According to GGA-PBEsol, CaPSbZn2 (space group P3m1) has a density of states within about 0.2 eV of the Fermi energy of 0.053 states/eV per atom.
According to LDA, CdMg2Se8Sn5 (space group Pm) ((001) plane strained biaxially by +2.4%) has a calculated bandgap energy of 0.7 eV.
At the HSE06 level, AlGa5N6 (space group R3) shows a calculated bandgap energy of 3.6 eV.
At the PBE+D3 level, BaBiLi (space group P-62m) shows a lowest optical-branch frequency at the BZ center (negative for an imaginary mode) of 44.78 cm-1.